- MoZnF6 in R-3: HISS net moment 0.25 μB/atom
- Hf3VN4 in Pmmm, on the lattice of Hf3TiN4: r2SCAN meta-GGA net moment 0.27 μB/atom
- ZnRh2Co in Cmmm, on the lattice of IrRh2Zn: DFT-LDA net moment 0.37 μB/atom
- Ni2InF8 in C2/m, on the lattice of Pd2InF8: vdW-DF-cx net moment 0.27 μB/atom
- BaCu3O4 in Cmmm, +2% biaxial strain in the (010) plane: BEEF-vdW net moment 0.09 μB/atom
- VMn2O4 in C2/m, on the lattice of Zn2VO4: HSE06 hybrid DFT net moment 1.57 μB/atom
- MoPt2Se4Te2 in P-3m1: mTASK net moment 0.28 μB/atom
- Al3MnTiHf2 in P6mm, -2% uniaxial strain along [11-20]: r2SCAN meta-GGA (remark: doubtful) net moment 0.31 μB/atom
- HfV2PtS8 in C2/m: DFT-LDA net moment 0.14 μB/atom
- RhIr2Fe in I-4m2, at 4 GPa: WC net moment 0.70 μB/atom
- Ta2Fe2TeSe5 in Pm: r2SCAN+D3(BJ) (remark: not the ground state) net moment 0.58 μB/atom
- GaGd3O in P-4m2: HSE06 hybrid DFT net moment 0.00 μB/atom
- Co4La2Ge3As in Amm2: BLYP net moment 0.27 μB/atom
- Gd2Si2O7 in C2/m: PBEsol+SOC net moment 1.26 μB/atom
- Cu5Co in P4/mmm, +2.25% uniaxial strain along [001]: HSE06 hybrid DFT net moment 0.37 μB/atom
- hexagonal FeInO3 in P63/mmc: WC (remark: not the ground state) net moment 0.87 μB/atom
- GdOCl in P4/nmm: TASK net moment 2.33 μB/atom
- Bi3Ru2Co4Mn3 in Imm2: HSE06 hybrid DFT net moment 1.58 μB/atom
- gamma′-AlNi3 in Pm-3m, -0.8% biaxial strain in the (001) plane: optB86b-vdW+SOC net moment 0.16 μB/atom; vs experiment: unstrained AlNi3 (Pm-3m): saturation moment per atom 0.0563 μB (magnetization measurement)
- PtCo2Ti in P4/mmm, -1.5% biaxial strain in the (001) plane: PBEsol+SOC net moment 0.44 μB/atom
- RuOsCaO6 in P312, on the lattice of SrOsRuO6: LAK net moment 0.00 μB/atom
- NiFe7 in Im-3m: HSEsol net moment 2.59 μB/atom
- Pd6FeCoAg4 in I4/mmm: DFT (PBEsol) (remark: not the ground state) net moment 0.51 μB/atom
- NiCo2FeN in P4/mmm: r2SCAN+rVV10 net moment 1.33 μB/atom